Simulation summary

Crystal & Space group & Theory & Largest atomic moment [μB] & Magnetisation [T] & Size of the spin polarisation at Fermi level [%] & Lead of parallel spins over the best other order [meV per magnetic atom] \\
\hline
CoO$_2$ & P$\bar{3}$m1 & PBE & 0.71 & 0.00 & 0.0 & -1 \\